Simulation summary

Formula & System & Functional & Remark & Mean Bader charge before the modification, lifted surface Ir bonded to 6 Cl of the added atoms [e] & Average Bader charge after modification on lifted surface Ir bonded to 6 added Cl [e] \\
\hline
iridium (100) surface, bare before adsorption, with 20.4 × 10¹⁴ Cl atoms/cm² adsorbed & in-plane supercell area: 1.18 nm2 & r2SCAN+rVV10 & a rebuilt layer, which a real surface needn't reach; r2SCAN+rVV10's magnetism here may be an artefact & -0.06 & 1.17 \\